DFT results

According to HSE06 ΔSCF on r2SCAN+rVV10 geometries, a surface Hf atom (bonded to 6 O, and to O of the adsorbate; 3.1 Å below the adsorbate-free surface's top heavy atom) beside reacted BuPO3H2 (split into C4H10O3P (on Hf) and H (on O)) on amorphous HfO2 surface with OH at an areal density of 6.7 nm⁻² (coverage 0.42 per nm²) (remark: its lab check passed, but had no case like this; one small patch, and a learned potential made the glass; its calibration, in a metal, may not carry over; other products may be lower; less sure for a transition metal in a compound) has a Hf 4f7/2 core-level binding energy (CLBE, from the surface's pre-adsorption vacuum level, aligned to one measured peak) of 21.03 eV.